Relaxed structures from a DFT study of the aqueous cleavage of the Si-O bond of Si(OSiH3)(OH)2-OH (a cluster model of SiO2) by HF with HCl; 3 further explicit waters, its parts already together

They can include metastable forms and fragments. Learned potentials proposed many of the starting structures.

The reactants' complex (1 Cl, 1 F, 14 H, 7 O and 2 Si atoms, singlet), relaxed in B3LYP-D4 in a continuum of water:
25
pbc="F F F"
O -2.693 2.041 0.612
Si -1.178 1.449 0.543
O -0.865 0.78 2.008
O -0.131 2.609 0.146
Si 1.397 3.107 -0.235
O -0.983 0.248 -0.553
F 2.149 -1.57 0.887
Cl -2.06 -2.577 -0.084
O 0.222 -2.952 -2.194
O 0.097 -1.761 2.026
O 1.285 -0.81 -1.363
H -3.023 2.602 -0.106
H -1.043 1.27 2.827
H 1.491 4.552 0.069
H 2.381 2.347 0.572
H 1.639 2.873 -1.677
H 0.906 -1.684 -1.784
H 1.175 -1.675 1.442
H -1.453 -0.622 -0.424
H -0.132 -2.908 -3.097
H -0.57 -2.953 -1.6
H -0.223 -0.834 2.169
H -0.568 -2.152 1.398
H 0.464 -0.288 -1.099
H 1.713 -1.09 -0.484

The products' complex (1 Cl, 1 F, 14 H, 7 O and 2 Si atoms, singlet), relaxed in B3LYP-D4 in a continuum of water:
25
pbc="F F F"
O 0.136 1.709 0.507
Si -0.644 0.666 1.482
O -1.595 -0.388 0.703
O 0.423 -0.12 2.384
Si 1.625 -1.22 2.651
O -3.245 0.494 -1.125
F -1.552 1.532 2.491
Cl -0.86 2.114 -2.385
O 2.529 0.615 -0.45
O 0.96 -0.304 -2.242
O -0.309 -2.13 -1.027
H -0.233 1.926 -0.39
H -2.292 -0.053 0.054
H 1.288 -1.976 3.878
H 1.723 -2.14 1.496
H 2.901 -0.494 2.837
H -2.616 1.066 -1.625
H 3.217 1.219 -0.772
H -3.934 1.096 -0.803
H 1.862 1.181 -0.004
H 1.661 0.034 -1.562
H 0.429 -1.074 -1.782
H 0.321 0.463 -2.371
H -0.959 -2.589 -1.583
H -0.835 -1.625 -0.362

An intermediate (1 Cl, 1 F, 14 H, 7 O and 2 Si atoms, singlet), relaxed in B3LYP-D4 in a continuum of water:
25
pbc="F F F"
O 0.888 -1.4 2.18
Si -0.203 -1.124 0.963
O 0.264 -1.356 -0.642
O -1.653 -0.382 1.223
Si -3.229 -0.842 1.36
O 0.547 0.58 0.868
F -0.858 -2.695 1.053
Cl 3.302 1.12 -2.726
O 3.075 0.797 0.363
O -0.647 2.288 -0.886
O 0.453 0.464 -2.413
H 0.869 -2.302 2.53
H 0.031 -2.222 -1.01
H -3.436 -1.675 2.57
H -3.665 -1.599 0.161
H -4.035 0.396 1.476
H 0.075 1.249 0.311
H 0.013 1.246 -1.952
H -0.329 3.204 -0.932
H 1.543 0.652 0.668
H 3.211 0.876 -0.614
H -1.617 2.341 -0.898
H 1.443 0.698 -2.545
H 0.404 -0.306 -1.727
H 3.555 -0.007 0.621

An intermediate (1 Cl, 1 F, 14 H, 7 O and 2 Si atoms, singlet), relaxed in B3LYP-D4 in a continuum of water:
25
pbc="F F F"
O 1.028 0.365 -0.075
Si -0.347 -0.279 -0.96
O 0.113 -1.825 -0.496
O 0.176 0.417 -2.376
Si -0.407 0.527 -3.913
O -1.407 0.626 0.025
F -1.742 -0.937 -1.755
Cl -0.079 1.044 4.193
O -0.917 2.358 1.693
O 1.293 -2.711 1.789
O 1.793 -0.232 2.195
H 1.312 1.246 -0.355
H -0.501 -2.508 -0.803
H 0.559 1.348 -4.682
H -0.514 -0.809 -4.549
H -1.733 1.192 -3.943
H 1.448 0.081 1.225
H 1.178 0.157 2.889
H 1.657 -1.247 2.176
H -1.136 1.591 0.958
H -0.664 1.915 2.581
H 2.077 -3.246 1.587
H 0.888 -2.486 0.913
H -1.722 2.885 1.848
H -2.352 0.528 -0.168

An intermediate (1 Cl, 1 F, 14 H, 7 O and 2 Si atoms, singlet), relaxed in B3LYP-D4 in a continuum of water:
25
pbc="F F F"
O 0.903 1.207 0.2
Si 1.219 -0.062 -0.868
O 0.209 -1.162 0.245
O 0.097 -0.353 -2.041
Si -0.212 0.203 -3.562
O 2.471 -1.103 -0.56
F 2.169 0.947 -1.862
Cl -0.662 0.744 4.308
O -1.257 1.492 1.528
O -2.436 -0.542 0.365
O 0.946 -1.403 2.715
H 1.311 2.052 -0.045
H -0.772 -1.02 0.237
H -0.386 1.676 -3.56
H -1.471 -0.437 -4.009
H 0.881 -0.163 -4.495
H 1.892 -1.206 2.814
H 0.505 -1.251 1.215
H 0.483 -0.724 3.267
H -1.07 1.245 2.507
H -1.839 0.765 1.138
H -2.902 -0.363 -0.468
H -3.024 -1.117 0.882
H -0.364 1.419 1.017
H 3.309 -0.843 -0.97
